Calculated properties

BiSnAu [P3m1]
functional: MACE-MPA-0 (machine-learned potential)
elastic constant C44: 9.37 GPa
Poisson's ratio (Hill average): 0.408
longitudinal speed of sound in a polycrystal: 1.888 km/s
transverse speed of sound in a polycrystal: 0.744 km/s
elastic Debye temperature: 83.24 K